Calculated properties

Compound & Space group & System & Functional & Remark & Result \\
\hline
near-interfacial H_i defect in the a-Al$_{2}$O$_{3}$/single-layer WSe$_{2}$ heterostructure & - & 0.4 Å into the monolayer WSe2 from interface 2, bonded to 1 O at charge +1, bonded to 1 Al at charge -1 & HSE06+D3(BJ) & one site in one model; a charge may be bound only by the small cell & M$_{tot}$ (spin) for charge state 0 1 μ_B; shortest bond distance from the H atom, to a neighbouring Se, charge state 0 1.537 angstrom; IAO charge of the H atom, charge state 0 0.01 e; max. Hirshfeld spin per atom (W, q = 0) 0.61 μ_B \\
alpha-Al2O3 & R-3c & C on Al's site next to a vacancy of Al, in its lowest form at each charge & HSE06 hybrid DFT & not checked against measurements & minimum principal component of the elastic dipole tensor, charge state -2, Fermi level at the valence band maximum (positive for expansion) 9.1 eV; middle of the three eigenvalues of the elastic dipole P, charge state q = -2, Fermi level pinned at the VBM, P > 0 for expansion 11.1 eV; P$_{max}$(q = -2, E$_{F}$ = E$_{VBM}$), largest eigenvalue of the elastic dipole tensor (positive = expansion) 11.1 eV \\
cubic yttrium oxide & - & defect pair of interstitial H and Hf incorporated on the Y sublattice, in its lowest form at each charge & HSE06 hybrid DFT & the pair may not be bound; not checked against measurements & ΔE^f (q = +2, E$_{F}$ = E$_{v}$, hydrostatic, ΔV/V$_{0}$ = -1.5%) -44 meV; ΔE^f (q = +2, E$_{F}$ = E$_{v}$, hydrostatic, ΔV/V$_{0}$ = +1.5%) 40 meV; E$_{f}$(ε) − E$_{f}$(0) for charge state q = +2 with E$_{F}$ at the VBM, biaxial strain ε = -2% in the (001) plane, most favorable orientation -36 meV; E$_{f}$(ε) − E$_{f}$(0) for charge state q = +2 with E$_{F}$ at the VBM, biaxial strain ε = +2% in the (001) plane, most favorable orientation 144 meV; strain-induced shift in formation energy for the lowest-energy defect orientation, uniaxial stress along [110], -1% strain, q = +2, E$_{F}$ = E$_{VBM}$ -26 meV; strain-induced shift in formation energy for the lowest-energy defect orientation, uniaxial stress along [110], +1% strain, q = +2, E$_{F}$ = E$_{VBM}$ 6 meV \\
α-cristobalite SiO$_{2}$(101) surface with 4.9 single silanol groups/nm² & - & reaction O-Pd(acac)* + H2 → O-PdH* + Hacac (co-reactant's ligand exchange; following O-H* + Pd(acac)2 → O-Pd(acac)* + Hacac; the grafted Pd is bonded to one O and one OH of the surface), 1.63 nm² cell & r2SCAN+rVV10 & not checked against measurements & ΔE$_{ads}$ of the pre-reaction complex (negative when bound) -0.09 eV; energy of reaction ΔE$_{r}$ (reactants and products both separated) 1.21 eV; energy of reaction with all products still adsorbed, relative to the isolated reactants 0.17 eV; desorption energy of the gas-phase product 1.04 eV \\
amorphous 3:2:1 indium-gallium-zinc oxide & - & O atom (bonded to 2 In and 1 Ga at 1.91 to 2.12 Å), defect-free, quenched sample 3 & HSE06 on r2SCAN geometries & such values missed their lab check; a learned potential made the glass & oxygen-17 quadrupolar coupling C_Q 3.33 MHz \\
0.25 ML O(fcc)/Ir(111)-(2×2) & - & surface Ir atom (bonded to 9 Ir, and to Br of the adsorbate; 1.2 Å below the adsorbate-free surface's top heavy atom; one of 2 alike) beside intact adsorbed TiBr4, coverage 0.98 per nm² & r2SCAN on r2SCAN+rVV10 geometries & at best metastable, as a reacted form is lower; a bond of the surface opens & Bader charge on Ir in the ground state 0.03 e; Bader atomic charge q(Ir) in the core-hole final state, hole charge counted -0.13 e; highest minus lowest initial-state Ir 4f7/2 core-level shift (CLS) among like atoms 0.23 eV \\
La-doped polar orthorhombic HfO$_{2}$ (Pca2₁) with La on 6.25% of cation sites and charge-compensating vacancies on 1.56% of O sites & - & (111) film at 0% biaxial strain, one quasi-random Hf30La2O63 cell, uniform polarization reversal with the polar and spacer layers swapping roles & DFT (PBEsol) & the same calculation in r2SCAN+rVV10 missed its lab check; another path to the same state is lower; real films switch at far lower fields & E$_{c}$,int from the path's maximum slope, forward direction 14.1 MV/cm; intrinsic coercive field from the maximum slope of the switching path, backward 7.0 MV/cm \\
shorted metal-ferroelectric-metal structure of Pca2_1 HfO$_{2}$(001) with Mo(110) as top and bottom electrodes & - & 8 cation planes thick, bcc Mo strained to fit the film, abrupt single-domain model, polarization counted from cubic fluorite, with 1/2 N added for each outermost cation at its top interface, polarized away from the top interface & LDA on r2SCAN+rVV10 geometries & the same calculation in HSE06 missed its lab check & electron SBH at the interface on the tail side of the polarization vector 1.58 eV; electron Schottky barrier height with polarization pointing toward the interface 1.98 eV; hole barrier height for polarization directed away from the interface 2.74 eV; hole Schottky barrier height with polarization pointing toward the interface 2.33 eV \\
a-Ga-Zn-O (cation ratio Ga:Zn = 1:2) & - & O atom (bonded to 1 Ga and 2 Zn; 1.60 Å from the defect) at interstitial H (charge +1; as a hydroxyl; nearest metals Zn at 2.2 Å, Ga at 2.5 Å, Zn at 2.5 Å, Zn at 2.9 Å and Ga at 3.0 Å) & r2SCAN meta-GGA & not checked against measurements; a learned potential made the glass; without the cell's charged background, about 0.2 eV higher per unit of positive charge; with the core hole its sign may differ & initial-state O 1s core-level binding energy shift relative to the O average in the defect-free film -0.05 eV; ΔE$_{B}$(O 1s, initial state) with respect to the same site in the defect-free cell 0.51 eV \\
O vacancy capturing one H in amorphous Sn-Zn-O (Sn:Zn = 2:1) & - & - & HISS & a learned potential made the glass; not checked against measurements & std. dev. of the lowest single-hop energy barrier over sites, H migration among metal sites, charge state +1 0.29 eV \\
a-In-Ga-O (cation ratio In:Ga = 3:1) & - & O atom (bonded to 2 In and 1 Ga; 3.65 Å from the defect) at an O vacancy holding one H (charge +1; as H on metal; the missing O was bonded to 3 In and 1 Ga; nearest metals Ga at 2.0 Å, In at 2.1 Å, In at 2.2 Å, In at 2.4 Å and In at 3.6 Å) & LAK on r2SCAN geometries & such values missed their lab check; a learned potential made the glass & oxygen-17 quadrupolar coupling C_Q 3.91 MHz \\
(Zn, Ti)-codoped Al$_{0.75}$Sc$_{0.25}$N in the rocksalt structure (8.33% and 8.33% of cation sites, respectively) & - & stress-free, one quasi-random Al28Sc12Ti4Zn4N48 cell & r2SCAN meta-GGA & the same calculation in HSE06 missed its lab check & computed energy gap (counting any defect levels) 0.40 eV \\
amorphous sp²-bonded BN & - & reaction B-N + HCl → B-Cl + H-N of one molecule with one B-N bond, at one 1.44 Å bond picked for a low transition state, with the attacked B bonded to 3 N, and the leaving N to 3 B at angles of 106° and 112° to the bond & PBE0-D3(BJ) on r2SCAN+rVV10 geometries & not checked against measurements; the glass is a bond-switching model & initial-state energy (molecule next to the bond) referenced to the free gas and the bare glass -0.50 eV \\
Si(100)-(2×1), with one H on each dimer atom & - & reaction Si-H* + VCl4 → Si-VCl3* + HCl (ligand exchange on a hydrogen-ended surface), 1.18 nm² cell & transition-state theory on HSE06-D3(BJ)//r2SCAN+rVV10 with a ωB97M-V cluster correction & not checked against measurements & decadic logarithm of the rate per available site in 1/s, from the gas phase over the barrier, at 1 Torr and 100 °C -11.4; decadic logarithm of the rate per available site in 1/s, from the gas phase over the barrier, at 1 Torr and 200 °C -8.7; decadic logarithm of the rate per available site in 1/s, from the gas phase over the barrier, at 1 Torr and 300 °C -7.0; decadic logarithm of the rate per available site in 1/s, from the gas phase over the barrier, at 1 Torr and 400 °C -5.7; common logarithm of the rate constant in s⁻¹ for the adsorbed reactant to cross the barrier at 100 °C -5.4; common logarithm of the rate constant in s⁻¹ for the adsorbed reactant to cross the barrier at 200 °C -1.7 \\
aqueous conversion of [Hg(CH2N5)(OH)(H2O)] (T-shaped, singlet, ligand bound by 1 ring N) to [Hg(CH2N5)(OH)] (linear, singlet, ligand bound by 1 ring N) & - & balanced by liquid water; ligand, in any protonation state: 5-aminotetrazolate & ωB97M-V/SMD//B3LYP-D4 with no outer waters & not checked against measurements & ΔG⦵ at 25 °C -4.5 kJ mol⁻¹ \\
N/Mo(110) at a coverage of 1.2 atoms/nm² & - & recoil ejection of Mo from the surface, kick along the outward normal to the Mo atom, which has 10 Mo-Mo and 1 Mo-N bonds to the surface and lies 1.10 Å below the highest atom, 0.84 nm² cell at 0 K & r2SCAN+rVV10 on r2SCAN geometries & the same calculation in r2SCAN missed its lab check on differences between elements' cohesive energies & ΔE for removal of neutral Mo to infinity (all atoms frozen) 7.56 eV \\